Y2PtIn (P4/mmm), (110) surface, 12.5 Å film / PBEsol / work function 3.5 eV
Zr2TiN (Immm), (100) surface, 8.2 Å film / PBEsol / work function 2.9 eV
(1 0 1)-oriented NbPd₂Al₃ surface (P4/mmm), 14.1-Å-thick slab / HSE06 / work function 4.5 eV
Rh (rhodium), (001) surface slab, approx. thickness 9 Å, Ru instead of the outermost Rh / LDA / work function 5.5 eV
SrNiCu2 (R-3m), (11-20) surface, 6.2 Å film / TM / work function 3.5 eV
HfTi2MoN4 (P-3m1), (11-20) surface, 5.9 Å film / optB88-vdW (remark: doubtful: the cells may differ in a second way, such as a distortion that only some of them made, so their differences needn't come from the stated change) / work function 3.6 eV
(1 1 0)-oriented Ti₃TaRu₂ surface (P4/mmm), 4.3-Å-thick slab / r2SCAN+SOC / work function 4.2 eV
(0 0 1)-oriented Y₂Ge₃ surface (Immm), 12.5-Å-thick slab / optB88-vdW / work function 1.6 eV